{"compound": "Si(CH₃)(OH)₂–OSi(OH)₃ + HF₂⁻(aq) (Si–O cleavage, low-k SiCOH cluster model)", "system": "microsolvated by 3 extra waters, 1 mol/L etchant, associative route", "method": "ωB97M-V/SMD//B3LYP-D4", "remark": "this method missed its lab check", "ΔE‡_elec(gas) contribution to ΔG‡ (25 °C) [kJ/mol]": 80.1, "continuum solvation term of the activation Gibbs energy ΔG‡ at 25 °C [kJ/mol]": -30.7, "zero-point vibrational energy (ZPVE) contribution to the Gibbs energy of activation at 25 °C [kJ/mol]": -1.8, "thermal enthalpy contribution to the Gibbs free energy of activation at 25 °C [kJ/mol]": -1.6, "entropic contribution (−TΔS‡) to the Gibbs free energy of activation at 25 °C [kJ/mol]": 1.7}
{"compound": "breaking of the germanium-germanium bond in GeH(OH)₂-GeH₃ (a molecular model of germanium) by the NH₂O⁻ ion in water", "system": "microsolvated by 3 extra waters, 1 mol/L etchant, associative route", "method": "ωB97M-V/SMD//B3LYP-D4", "remark": "this method missed its lab check; ωB97M-V's barriers for Ge and SiGe are far above those from measured etch rates", "ΔE‡_elec(gas) contribution to ΔG‡ (25 °C) [kJ/mol]": -89.1, "continuum solvation term of the activation Gibbs energy ΔG‡ at 25 °C [kJ/mol]": 106.0, "zero-point vibrational energy (ZPVE) contribution to the Gibbs energy of activation at 25 °C [kJ/mol]": -2.7, "thermal enthalpy contribution to the Gibbs free energy of activation at 25 °C [kJ/mol]": -1.5, "entropic contribution (−TΔS‡) to the Gibbs free energy of activation at 25 °C [kJ/mol]": 57.0}
{"compound": "Si-C scission of Si(OH)₃-C₆H₅ by HF₂⁻ in water, modelling a low-k film before or after plasma exposure", "system": "microsolvated by 3 extra waters, 1 mol/L etchant, associative route", "method": "ωB97M-V/SMD//B3LYP-D4", "remark": "this method missed its lab check", "ΔE‡_elec(gas) contribution to ΔG‡ (25 °C) [kJ/mol]": 20.1, "continuum solvation term of the activation Gibbs energy ΔG‡ at 25 °C [kJ/mol]": 39.8, "zero-point vibrational energy (ZPVE) contribution to the Gibbs energy of activation at 25 °C [kJ/mol]": 1.7, "thermal enthalpy contribution to the Gibbs free energy of activation at 25 °C [kJ/mol]": 1.5, "entropic contribution (−TΔS‡) to the Gibbs free energy of activation at 25 °C [kJ/mol]": 53.0}
{"compound": "the aqueous cleavage of the Sn-O bond of Sn(OH)-OSnOH (a cluster model of SnO) by HF with H3O⁺", "system": "3 further explicit waters, etchant at 1 mol/L, its parts already together, a path on which the metal first binds the new group", "method": "ωB97M-V/SMD//B3LYP-D4", "remark": "this method missed its lab check; rough, as its top isn't a saddle; the metal has fewer neighbors than in many solids, so may react far more easily than its film; the metal may hold too few waters; ωB97M-V's barriers on metals are below measured ones; forms with a further bridge, which can be much lower, were left out", "ΔE‡_elec(gas) contribution to ΔG‡ (25 °C) [kJ/mol]": 59.4, "continuum solvation term of the activation Gibbs energy ΔG‡ at 25 °C [kJ/mol]": -18.7, "zero-point vibrational energy (ZPVE) contribution to the Gibbs energy of activation at 25 °C [kJ/mol]": -3.2, "thermal enthalpy contribution to the Gibbs free energy of activation at 25 °C [kJ/mol]": -0.4, "entropic contribution (−TΔS‡) to the Gibbs free energy of activation at 25 °C [kJ/mol]": 0.2}
{"compound": "the aqueous oxidation of the Ge-Ge bond of Ge(GeH3)2(OH)-GeH3 (a cluster model of germanium) by H2O2 with HF", "system": "3 further explicit waters, etchant at 1 mol/L, its parts already together, multistep oxidation", "method": "ωB97M-V/SMD//B3LYP-D4", "remark": "this method missed its lab check; ωB97M-V's barriers for Ge and SiGe are far above those from measured etch rates", "ΔE‡_elec(gas) contribution to ΔG‡ (25 °C) [kJ/mol]": 173.3, "continuum solvation term of the activation Gibbs energy ΔG‡ at 25 °C [kJ/mol]": -77.7, "zero-point vibrational energy (ZPVE) contribution to the Gibbs energy of activation at 25 °C [kJ/mol]": -5.5, "thermal enthalpy contribution to the Gibbs free energy of activation at 25 °C [kJ/mol]": 6.6, "entropic contribution (−TΔS‡) to the Gibbs free energy of activation at 25 °C [kJ/mol]": 40.4}
{"compound": "hydrolytic Si–N scission mediated by aqueous HF in a Si(NH₂)₂(OH)-NHSiH₃ cluster representing silicon nitride", "system": "microsolvated by 3 extra waters, 1 mol/L etchant, associative route", "method": "ωB97M-V/SMD//B3LYP-D4", "remark": "this method missed its lab check; probably overstates the barrier, as another protonated group would leave first; ωB97M-V's Si-N barriers are far below those from measured etch rates", "ΔE‡_elec(gas) contribution to ΔG‡ (25 °C) [kJ/mol]": 55.5, "continuum solvation term of the activation Gibbs energy ΔG‡ at 25 °C [kJ/mol]": 25.3, "zero-point vibrational energy (ZPVE) contribution to the Gibbs energy of activation at 25 °C [kJ/mol]": -12.4, "thermal enthalpy contribution to the Gibbs free energy of activation at 25 °C [kJ/mol]": -4.7, "entropic contribution (−TΔS‡) to the Gibbs free energy of activation at 25 °C [kJ/mol]": 12.0}
{"compound": "cleavage of the Si-N bond in Si(OH)₂F-NHSiH₃ (Si3N4 cluster model) by aqueous F⁻ in the presence of NH₄⁺", "system": "3 additional explicit water molecules, 1 M preassociated etchant, associative pathway", "method": "ωB97M-V/SMD//B3LYP-D4", "remark": "this method missed its lab check; ωB97M-V's Si-N barriers are far below those from measured etch rates", "ΔE‡_elec(gas) contribution to ΔG‡ (25 °C) [kJ/mol]": -78.8, "continuum solvation term of the activation Gibbs energy ΔG‡ at 25 °C [kJ/mol]": 44.9, "zero-point vibrational energy (ZPVE) contribution to the Gibbs energy of activation at 25 °C [kJ/mol]": 3.8, "thermal enthalpy contribution to the Gibbs free energy of activation at 25 °C [kJ/mol]": -2.5, "entropic contribution (−TΔS‡) to the Gibbs free energy of activation at 25 °C [kJ/mol]": 59.1}
{"compound": "the aqueous cleavage of the Si-Si bond of SiH2-SiH2 in the ring SiH2(SiH2)4 (a cluster model of amorphous silicon) by OH⁻", "system": "3 further explicit waters, etchant at 1 mol/L, associative path", "method": "ωB97M-V/SMD//B3LYP-D4", "remark": "this method missed its lab check", "ΔE‡_elec(gas) contribution to ΔG‡ (25 °C) [kJ/mol]": -85.9, "continuum solvation term of the activation Gibbs energy ΔG‡ at 25 °C [kJ/mol]": 73.1, "zero-point vibrational energy (ZPVE) contribution to the Gibbs energy of activation at 25 °C [kJ/mol]": 10.9, "thermal enthalpy contribution to the Gibbs free energy of activation at 25 °C [kJ/mol]": -0.2, "entropic contribution (−TΔS‡) to the Gibbs free energy of activation at 25 °C [kJ/mol]": 55.3}